First-principles data

| Formula | Space group | System | Method | Result |
|---|---|---|---|---|
| BaEu2Cu6Al3 | C2/m | +2.4% biaxial strain in the (010) plane | PBEsol | longest distance from Cu to its first shell of neighbours 2.695 Å; strain normal to the (010) plane -1.146 % |
| Pd$_6$AuCu$_2$Sn$_3$ | Pmmm, #47 | - | r2SCAN | longest distance from Cu to its first shell of neighbours 2.832 Å |